Calculated properties

ordered CoAl₀.₅Ga₀.₅ (Fm-3m), cell parameters taken from Co₂MnGa | LDA | D(E) averaged from about 0.2 eV below to about 0.2 eV above E_F: 0.548 states/eV per atom | average electron speed at the Fermi level: 2.936 10⁵ m/s | maximum spin magnetic moment on a single atom: 0.000 μB